Q: What does DFT (r2SCAN) give for tetragonal BiGaIn₄ [P4/mmm, No. 123]?
A: The N(EF) is 0.44 per eV per atom.

Task: estimate the DFT (r2SCAN) result for Zr4MoAu3 [P4/mmm].
Answer: N(EF) 0.85 per eV per atom

Task: estimate the DFT (r2SCAN) result for Mn4GeC2As [P-6m2].
Answer: N(EF) 0.34 per eV per atom

Q: What does DFT (r2SCAN) give for tetragonal InPt₂Y₅ [I4/mcm, No. 140]?
A: The N(EF) is 0.99 per eV per atom.

Q: What does r2SCAN+rVV10 give for C22H12Br4FeO2S16 [P1]?
A: The N(EF) is 0.11 per eV per atom.

Q: What does DFT (r2SCAN) give for Fe2Co [P21/m]?
A: The N(EF) is 0.36 per eV per atom.

Task: estimate the r2SCAN+rVV10 result for orthorhombic TiSbSe₃ [Pnma, No. 62].
Answer: N(EF) 0.12 per eV per atom

Q: What does r2SCAN+rVV10 give for tetragonal RhNbCa [P4/nmm, No. 129]?
A: The N(EF) is 0.53 per eV per atom.

Q: What does r2SCAN+rVV10 give for BaSr2Zn2Si2 [R-3m]?
A: The N(EF) is 0.31 per eV per atom.

Task: estimate the DFT (r2SCAN) result for tetragonal Zn₃Pd₁₂Ta [P4/mmm, No. 123].
Answer: N(EF) 0.82 per eV per atom

Task: estimate the DFT (r2SCAN) result for orthorhombic Mo₂NbGe₆ [C222, No. 21].
Answer: N(EF) 0.39 per eV per atom

Q: What does r2SCAN+rVV10 give for tetragonal La₄NaSe₅ [I4/m, No. 87]?
A: The N(EF) is 0.40 per eV per atom.